DFT results

At the r2SCAN+U level, Rb2Tl2V2O7 (P-3m1) shows a density of 5.35 g/cm³ and an energy above competing phases of 103 meV/atom.